DFT results

C8N8Ni2W (I4/mcm) by r2SCAN => Pugh ratio (K/G) 2.02, longitudinal sound velocity vL 5.18 km s⁻¹, sound velocity vT (shear mode) 2.82 km s⁻¹, average sound velocity 3.15 km s⁻¹, Debye characteristic temperature 348 K, theoretical minimum κL 0.83 W m⁻¹ K⁻¹
4H-S2Sn by r2SCAN+rVV10 => Pugh ratio (K/G) 1.55, longitudinal sound velocity vL 3.89 km s⁻¹, sound velocity vT (shear mode) 2.29 km s⁻¹, average sound velocity 2.54 km s⁻¹, Debye characteristic temperature 266 K, theoretical minimum κL 0.58 W m⁻¹ K⁻¹
Ir5NbTa4 (P4/mmm) by r2SCAN (remark: metallic, and in good metals electrons carry most of the heat) => Pugh ratio (K/G) 2.55, longitudinal sound velocity vL 4.88 km s⁻¹, sound velocity vT (shear mode) 2.47 km s⁻¹, average sound velocity 2.77 km s⁻¹, Debye characteristic temperature 329 K, theoretical minimum κL 0.87 W m⁻¹ K⁻¹
C16H10Cl4O6Zn (P-1) by r2SCAN+rVV10 => Pugh ratio (K/G) 2.48, longitudinal sound velocity vL 3.49 km s⁻¹, sound velocity vT (shear mode) 1.79 km s⁻¹, average sound velocity 2.00 km s⁻¹, Debye characteristic temperature 263 K, theoretical minimum κL 0.76 W m⁻¹ K⁻¹
Br4Cs2I2Pd (I4/mmm) by r2SCAN+rVV10 => Pugh ratio (K/G) 2.22, longitudinal sound velocity vL 2.42 km s⁻¹, sound velocity vT (shear mode) 1.29 km s⁻¹, average sound velocity 1.44 km s⁻¹, Debye characteristic temperature 131 K, theoretical minimum κL 0.26 W m⁻¹ K⁻¹
Ag3Ba2Bi4Y (P-4m2) by r2SCAN+rVV10 (remark: metallic, and in good metals electrons carry most of the heat) => Pugh ratio (K/G) 2.74, longitudinal sound velocity vL 2.89 km s⁻¹, sound velocity vT (shear mode) 1.43 km s⁻¹, average sound velocity 1.61 km s⁻¹, Debye characteristic temperature 153 K, theoretical minimum κL 0.33 W m⁻¹ K⁻¹
O9Pb3Ti2Zr (Pmm2) by r2SCAN => Pugh ratio (K/G) 2.09, longitudinal sound velocity vL 4.39 km s⁻¹, sound velocity vT (shear mode) 2.37 km s⁻¹, average sound velocity 2.65 km s⁻¹, Debye characteristic temperature 330 K, theoretical minimum κL 0.89 W m⁻¹ K⁻¹
Fe3P2Pd (Pmc21) by r2SCAN (remark: metallic, and in good metals electrons carry most of the heat) => Pugh ratio (K/G) 2.01, longitudinal sound velocity vL 6.21 km s⁻¹, sound velocity vT (shear mode) 3.40 km s⁻¹, average sound velocity 3.79 km s⁻¹, Debye characteristic temperature 495 K, theoretical minimum κL 1.4 W m⁻¹ K⁻¹